crystal & symmetry & case & theory & remark & result \\
\hline
oxygen-deficient ferroelectric o-phase Hf$_{0.5}$Zr$_{0.5}$O$_2$ (Pca2_1), uncompensated, O-site vacancy fraction 1.56% & - & (001)-oriented film at +2% biaxial strain, single Hf$_{16}$Zr$_{16}$O$_{63}$ special quasirandom structure, lowest unconstrained polarization-switching path found for 32 formula units & r2SCAN+rVV10 & not checked against measurements; the path passes a structure below both polar states; the saddle is unconfirmed; a path that begins at a vacancy wasn't tried & energy barrier for polarization reversal 25.4 meV per formula unit \\
SiH$_3$Cl* → SiH$_3$* + Cl* on I-precovered, Si-terminated TaSi$_2$(10$\bar{1}$2) (6.5 I/nm²) & - & 1.53 nm² surface supercell & harmonic transition-state theory on r2SCAN+rVV10//rev-vdW-DF2 & the same calculation in rev-vdW-DF2 missed its lab check on clean surfaces' barriers; the surface itself rearranges; the layer rearranges into a higher form than its reference, and a lower one may exist; an adsorbed state may be short-lived; the barrier may be far too high, as the path may not begin at the reactant's lowest pose; the search may have missed a lower arrangement of the layer & log₁₀(k_−1/s⁻¹), reverse step, per site with θ = 1 for each reacting adsorbate, T = 300 °C 5.2 \\
Janus monolayer of SnS-type SiGeS$_2$ with the SiS half above and the GeS half below & - & relaxed from a polar initial structure & r2SCAN+rVV10 & not checked against measurements; another form is lower than the polar one & armchair lattice constant 4.694 Å; lattice parameter (zigzag) 3.415 Å; distance between the top and bottom atomic planes 2.56 Å; polar displacement of the metal atoms along the armchair direction 0.781 Å; ΔV (vacuum above minus vacuum below) -0.682 V \\
SiH2(NEt2)2 adsorbed on bare bixbyite In2O3(111) & - & coverage 0.56 per nm², reacted: split into SiC8H21N2 (on O) and H (on O), 1 Si-H bond opened & rev-vdW-DF2//r2SCAN+rVV10 & not checked against measurements; electrons probably enter the slab's conduction band, so it's sensitive to the cell and method; other products may be lower & energy change on reactive adsorption of the gas-phase molecule (negative if exothermic) -2.76 eV \\
1L MoS$_2$ covered by amorphous SiO$_2$ & - & Si atom (bonded to 3 O at 1.65 to 1.66 Å and 1 Si at 2.42 Å; 1.4 Å from the defect's centre; 3.3 Å into the amorphous SiO2 from the interface) at an O vacancy (charge 0; 2.7 Å into the amorphous SiO2 from the interface) in a stack & PBEsol ΔSCF on HSE06+D3(BJ) geometries & atoms' shifts narrowly missed their lab check; one small model of the interface; the frozen core made Si's shifts 12% too large in test molecules & Si 2p BE shift (reference: mean peak position inside the amorphous SiO$_2$, defect absent) -0.65 eV; Si 2p binding energy shift due to initial-state effects, relative to the line averaged over the interior of the amorphous SiO$_2$ before the defect is introduced -0.08 eV; Si 2p binding energy shift arising from final-state effects, relative to the average line inside the amorphous SiO$_2$ in the absence of the defect -0.57 eV \\
H-covered AlN(000-1) & - & reaction Zn(C2H5)2(g) + H* → ZnC2H5* + C2H6(g) (exchange with a surface group; the molecule's C atom bonds to the surface group's H atom, and the rest of the molecule stays on the surface) at a surface N atom, H on three top atoms in four, 1.00 nm² cell & RPBE//r2SCAN+rVV10 & not checked against measurements & activation energy E$_a$ measured from the adsorbed state 1.10 eV; ΔE‡ relative to separated reactants 1.16 eV; reverse activation energy relative to the adsorbed products 1.36 eV; overall barrier E$_b$ (biggest climb from any state to a downstream state, up to and including desorption) 1.16 eV \\
amorphous In-Zn-O with In:Zn = 1:3 & - & O atom (bonded to 2 In and 2 Zn; 3.83 Å from the defect) at an O vacancy (charge +2; the missing O was bonded to 4 Zn; nearest metals Zn at 1.9 Å, Zn at 2.1 Å, Zn at 2.4 Å, Zn at 2.9 Å and Zn at 2.9 Å) & LAK on r2SCAN geometries & such values missed their lab check; a learned potential made the glass & nuclear quadrupole coupling constant C_Q of ¹⁷O -3.26 MHz \\
reaction Ni(cyclo[CCHCHCHCH])* → Ni* + cyclo[CCHCHCHCH]* on Ni/Si-terminated NiSi(010) (axes b < a < c) & - & - & optB88-vdW//rev-vdW-DF2 & this method puts whole depositions too far uphill & reaction energy relative to isolated adsorbed species, without coadsorbate interactions -0.14 eV \\
F on O's site in amorphous Ga-Zn oxide (Ga:Zn = 1:1) & - & mean over sites & DD-PBE0 & a learned potential made the glass; not checked against measurements & O vacancy filling energy relative to ½F$_2$ (q = 0 empty, q = +1 filled, E$_F$ at the CBM, negative if exothermic) -3.45 eV; O vacancy filling energy relative to ½F$_2$ (q = +2 empty, q = +1 filled, E$_F$ at the CBM, negative if exothermic) -5.73 eV \\
Ge(100)-(2×1) with two H atoms per dimer, one at each end & - & surface Ge atom (bonded to 3 Ge, and to Ga of the adsorbate; 0.1 Å above the adsorbate-free surface's top heavy atom) beside the adsorbed product of the step Ge-H* + GaMe3 → Ge-GaMe2* + CH4, adsorbate coverage of 0.78 per nm² & r2SCAN ΔSCF on r2SCAN+rVV10 geometries & its lab check passed, but had no case like this; a 3p hole stands in for the 3d one; the product may have lower forms & binding energy E$_b$ of the germanium 3d5/2 level with respect to the vacuum level of the surface without adsorbates (calibrated to one measured line) 33.47 eV; E$_B$(Ge 3d5/2) − E$_B$(substrate Ge 3d5/2) -0.19 eV; Ge 3d5/2 initial-state shift vs. the substrate line -0.25 eV; final-state (screening) contribution to the Ge 3d5/2 binding energy shift from the substrate line 0.06 eV \\
amorphous In-Zn-O with In:Zn = 1:5 & - & 60 Zn atoms, defect-free, melt-quenched sample 6 & LAK on r2SCAN geometries & such values missed their lab check; a learned potential made the glass & site-averaged absolute value of C_Q for ⁶⁷Zn (all Zn sites) 21.1 MHz; site-averaged magnitude of the ⁶⁷Zn NMR quadrupolar coupling C_Q (5 sites with 3 O in the first coordination shell) 51.5 MHz; site-averaged magnitude of the ⁶⁷Zn NMR quadrupolar coupling C_Q (50 sites with 4 O in the first coordination shell) 18.9 MHz; site-averaged magnitude of the ⁶⁷Zn NMR quadrupolar coupling C_Q (5 sites with 5 O in the first coordination shell) 13.6 MHz \\
Pt(111): cyclo[C(O)CH$_2$CH$_2$CCHCH$_2$CH$_2$CH]* → cyclo[C(O)CCH$_2$CH$_2$CHCCH$_2$CH$_2$]* + H* & - & - & optB88-vdW//rev-vdW-DF2 & the same calculation in rev-vdW-DF2 missed its lab check & forward barrier E$_a$,fwd, referenced to the adsorbed reactant 0.64 eV \\
bare Ru(0001) surface & - & band of the antisymmetric stretch of H bonded to Ru and Si (mixed with the bend of SiH bonded to three Ru; symmetric stretch of H bonded to Ru and Si; one mode per cell) at the reacting site before the step SiH3* → SiH2* + H* (earlier: SiH4 dissociates at its bond to H), 1.0 nm² supercell & r2SCAN+rVV10 & not checked against measurements; other bonds also changed, which the equation doesn't show & infrared intensity per cell for polarization perpendicular to the surface 4.9 km/mol \\
low quartz (SiO$_2$) & - & Ga–N defect pair ($\mathrm{Ga_{Si}}$–$\mathrm{N_{O}}$), most stable configuration of each charge state & DD-r2SCAN & not checked against measurements & (0/−1) charge transition level above the VBM 4.78 eV; pressure coefficient of ε(0/-1) − E$_V$ -12 meV/GPa; ∂(E$_{CBM}$ − ε(0/-1))/∂P 141 meV/GPa \\
gaseous RuCl2(CO)3 & - & name: tricarbonyldichlororuthenium & binary-encounter-Bethe (BEB) theory on G0W0 levels//ωB97X-D3(BJ) & not checked against measurements & total electron ionization cross section at 10 eV 0.0274 Å²; total electron ionization cross section at 12 eV 0.962 Å²; total electron ionization cross section at 15 eV 3.40 Å²; total electron ionization cross section at 20 eV 7.38 Å²; total electron ionization cross section at 30 eV 13.9 Å²; total electron ionization cross section at 50 eV 19.5 Å² \\
β-Si3N4 & P63/m & B on Si's site next to a vacancy of N, on the N site with 3 Si neighbours at a mean 1.73 Å, net spin 0 μB at charge 0 and 1 μB at charge -1 & DD-r2SCAN & one charge is never the lowest (negative U); such barriers missed their lab check, and real ones can be far lower & Marcus barrier height for electron trapping at the defect with charge 0 0.13 eV \\
Mo & Im$\bar{3}$m & ordered Ag-for-Mo substitution (1 per 16 Mo sites), Mo$_{15}$Ag cell in Pm-3m, no net charge, uniaxial-stress tension in [100], other stress components zero & r2SCAN & - & length of the most stretched Mo–Mo bond at 11.2% tensile strain 3.646 Å; length of the most stretched Mo–Mo bond at 12.5% tensile strain 3.703 Å; length of the most stretched Mo–Mo bond at 13.8% tensile strain 3.759 Å; length of the most stretched Mo–Mo bond at 15% tensile strain 3.809 Å \\
the reaction NiCp(NO)* → Ni(NO)* + (Cp)* on Al/Ni-terminated NiAl(110) precovered with 10.7 H per nm² & - & 0.94 nm² cell & rev-vdW-DF2 & this method missed its lab check on clean surfaces' barriers; the barrier may be too high, as the path starts above the reactants' lowest state; the saddle has no imaginary mode on a rigid slab; the layer rearranges into a higher form than its reference, and a lower one may exist & TS energy vs. gas-phase reactant 1.46 eV \\
monoclinic ZrO$_2$ & - & F–Sr defect pair ($\mathrm{F_{O}}$–$\mathrm{Sr_{Zr}}$), charge 0, spin 1/2, on the O site with 3 Zr at a mean 2.09 Å, about C1 symmetry, nucleus: Zr with 7 O at 1.99 to 2.37 Å, 2.12 Å from the atom with the most spin & HSE06 & this charge is never the stable one; the isotropic part lacks core polarization & Zr-91 spin-dipolar hyperfine constant A$_{dip}$ (A∥ = A$_{iso}$ + 2A_dip) -1.10 MHz \\
palladium diffusion along the coincidence-site-lattice interface between copper (111) and titanium-terminated TiN(111) & - & commensurate 4:3 interface supercell, rotated 30°, TiN strained -2.4%/-2.4% & r2SCAN & this method missed its lab check; an idealized interface & sum of migration energy along [$\bar{1}$01] and any defect formation energy 1.59 eV; sum of migration energy along [1$\bar{2}$1] and any defect formation energy 1.59 eV \\
cubic NbC & Fm$\bar{3}$m & interstitial F ($\mathrm{F_{i}}$), kick-out configuration with F on the C site, in equilibrium with 1 bar HF and 1 bar H$_2$, provided no compound precipitates & r2SCAN & not checked against measurements; the defect's cell may have distorted, which slightly raises its energy & common logarithm of the equilibrium F-to-host atom ratio in solid solution at 100 °C -57.6; common logarithm of the equilibrium F-to-host atom ratio in solid solution at 400 °C -33.3; common logarithm of the equilibrium F-to-host atom ratio in solid solution at 800 °C -21.9 \\
monoclinic Ga$_2$O$_3$ & - & Se atom occupying an O lattice site ($\mathrm{Se_{O}}$), charge +3, spin 1/2, on the O site with 3 Ga at a mean 1.91 Å, about C1 symmetry, nucleus: Ga with 4 O at 1.81 to 1.89 Å, 3.1 Å from the atom with the most spin & HSE06 & this charge is never the stable one; the isotropic part lacks core polarization & smallest-magnitude principal value of the ⁶⁹Ga hyperfine tensor -21.5 MHz; intermediate-magnitude principal value of the ⁶⁹Ga hyperfine tensor -22.5 MHz; gallium-69 hyperfine parameter along the principal axis of strongest coupling -23.0 MHz \\
reaction cyclo[C(CH)CCHCHCH]* → cyclo[CCCHCHCH]* + CH* on Si-terminated ZrSi2(021) (axes c < a < b) & - & - & optB88-vdW//rev-vdW-DF2 & the same calculation in rev-vdW-DF2 missed its lab check; a much lower path may exist & forward barrier E$_a$,fwd, referenced to the adsorbed reactant 2.02 eV \\
(Ga, P) co-doped monoclinic Hf$_{0.5}$Zr$_{0.5}$O$_2$ (P21/c) with 3.12% Ga and 3.12% P on the cation sites & - & fully relaxed, single Hf$_{15}$Zr$_{15}$GaPO$_{64}$ SQS & r2SCAN & - & mean strain-clamped static permittivity, electronic plus ionic 19.0; smallest principal component of the clamped static dielectric tensor 15.9; ε$_2$^S (static, ε$_1$^S ≤ ε$_2$^S ≤ ε$_3$^S, principal values) 19.5; highest principal static k value at fixed strain 21.5 \\
a 6-atom Ni cluster on monolayer MoTe2 & - & unreacted with the surface & HSE06+D3(BJ)//r2SCAN+rVV10 & the same calculation in r2SCAN+rVV10 missed its lab check; an atom lies within the surface; rests on an intact structure that is metastable against reacting with the surface; the flat form isn't level & E(heaped or upright) − E(flat-lying) -0.33 eV \\
hexagonal Ti$_2$AlC & P6$_3$/mmc & Cl bound to the C vacancy, Cl coordinated by 6 Ti, vacancy formation energy included, Cl from HCl releasing H$_2$, removed C referenced to elemental C & r2SCAN & not checked against measurements & heat of solution without zero-point correction 2.64 eV; zero-point-corrected energy of solution ΔE$_{sol}$ 2.66 eV \\
interstitial C near the interface of SiO2 on 4H-SiC(1-100) & - & 1.0 Å into the amorphous SiO2 from interface 2, bonded to 1 C + 1 O at charge +2, bonded to 1 C + 1 O + 1 Si at charge -2, Fermi level at the VBM of 4H-SiC, against graphite & r2SCAN & one site in one model; not checked against measurements & E$_f$ (q = +2) 1.40 eV; E$_f$ (q = +1) 1.40 eV; E$_f$ (q = -1) 4.57 eV \\
bixbyite Y$_2$O$_3$ & - & F–N defect pair ($\mathrm{F_{O}}$–$\mathrm{N_{O}}$), charge +1, spin 1/2, about C1 symmetry, nucleus: Y with 4 O at 2.16 to 2.30 Å, 1 N at 2.31 Å and 1 F at 2.53 Å, 2.31 Å from the atom with the most spin & HSE06 & the isotropic part lacks core polarization & yttrium-89 principal hyperfine coupling closest to zero 8.00 MHz; ⁸⁹Y principal hyperfine coupling constant (intermediate in magnitude) 8.45 MHz; largest-magnitude principal value of the ⁸⁹Y hyperfine tensor 8.74 MHz \\
free-standing (001) slab of polar orthorhombic (Pca21) Hf$_{0.5}$Zr$_{0.5}$O$_2$ with 6 cation layers & - & P along c, Hf and Zr in alternate planes, 1×2 periodicity, 2 OH⁻ on the positive polar surface and 2 H⁺ on the negative polar surface, doping 2 Sm_Hf and 1 V_O per 53 Å², dopant sites in the central layers & one-shot HSE06 on r2SCAN+rVV10 orbitals and geometries & not checked against measurements; the doped film is only metastable; includes a rearrangement of a face & Sm substitution energy, bixbyite-structure Sm$_2$O$_3$ consumed and monoclinic HfO$_2$ produced -0.098 eV per Sm \\
amorphous In-Ga oxide (In:Ga = 2:1) & - & In atom (bonded to 6 O; 3.98 Å from the defect) at an O vacancy with one H 4.4 Å away (charge +1; as H on metal; the missing O was bonded to 1 In and 2 Ga; the metals nearest to the vacant site are Ga at 2.1 Å, Ga at 2.5 Å, In at 2.7 Å, In at 3.1 Å and Ga at 3.2 Å) & r2SCAN & not checked against measurements; a learned potential made the glass; without the cell's charged background, about 0.2 eV higher per unit of positive charge; with the core hole its sign may differ & initial-state In 1s core-level shift (CLS) from the mean In binding energy in the defect-free film -0.01 eV; In 1s BE shift (initial state only, same atom, defective minus pristine) 0.04 eV \\
SiO2 on Si0.75Ge0.25(001) strained to Si & - & O atom (bonded to 2 Si at 1.60 Å with an angle of 164°; 5.5 Å from the defect's centre; 3.6 Å into the amorphous SiO2 from the interface) at interstitial H (charge +1; 4.8 Å into the amorphous SiO2 from the interface) in a stack & r2SCAN ΔSCF on HSE06 geometries & atoms' shifts narrowly missed their lab check; one small model of the interface; the alloy is an ordered stand-in & E$_B$(O 1s, with defect) − E$_B$(O 1s, same atom without defect) 0.53 eV \\
cubic Al & Fm$\bar{3}$m & randomly distributed substitutional Rh on Al sites, 2.9 for every 100 atomic sites of the perfect crystal & r2SCAN on PBEsol geometries & - & g(E$_F$), electronic density of states per atom at the Fermi level 0.35 states/(eV atom) \\